r²SCAN+rVV10 predicts that the band of the bend of OH bonded to Si (mixed with the Si-O stretch of OH bonded to Si; motion of the slab's own bonds; 2 modes per cell) at the reacting site before the step O-H* + SiMe3Cl → O-SiMe2Cl* + CH4 on hydroxylated α-cristobalite SiO2(101) (single silanols, 4.9 OH/nm²) (1.6 nm² cell) has a share of the named motion in the band of 59 %.